the asymmetric 60° grain boundary (0 -1 3)/(3 -2 3) in D023 Al3Zr; LAK + Landauer transport (remark: the same calculation in r2SCAN missed its lab check on pure metals' clean boundaries; a form of nearly equal energy has another resistance); resistance–area product (RA): 2.34 fΩ m²; ⟨R⟩ for electrons impinging from the (0 -1 3) grain: 47.5 %; ⟨R⟩ for electrons impinging from the (3 -2 3) grain: 51.0 %; specific Landauer conductance (per unit area): 0.2111 ×10¹⁵ S/m²
layered hexagonal (held flat) GaN with B on 8.33% of the cation sites, clamped to the wurtzite phase's (0001) plane at +1% biaxial strain, one quasi-random Ga44B4N48 cell; r2SCAN+rVV10 (remark: not checked against measurements); lattice constant a: 3.156 Å; unit-cell dimension along the c axis: 5.087 Å
low-density amorphous InGaZnO4 (4.75 g/cm³), O atom (bonded to 2 In, 1 Ga and 1 Zn; 2.74 Å from the defect) at an O vacancy holding two H (charge 0; as two H on metals; the missing O was bonded to 2 In, 1 Ga and 1 Zn; nearest metals In at 2.0 Å, Ga at 2.3 Å, In at 2.5 Å, Zn at 2.5 Å and Zn at 3.4 Å); r²SCAN (remark: such values missed their lab check; a learned potential made the glass); C_Q (e²qQ/h) of ¹⁷O: 2.60 MHz; EFG asymmetry parameter η: 0.67
β-gallium(III) oxide, N_O-V_O pair, charge +2, spin 1/2, on the O site with 4 Ga at a mean 2.01 Å and the O site with 3 Ga at a mean 1.87 Å, about C1 symmetry, nucleus: Ga with 3 O at 1.83 to 1.87 Å and 1 N at 1.90 Å, 1.9 Å from the atom with the most spin; r2SCAN on HSE06 geometries; e²qQ/h for ⁶⁹Ga: 12.8 MHz; local spin population from Voronoi analysis: -0.003 electrons